[MACE-MPA-0 (machine-learned potential)] RuGa2Al6 [P-62m] (remark: without LO-TO splitting): ω_max(Γ) = 298 1/cm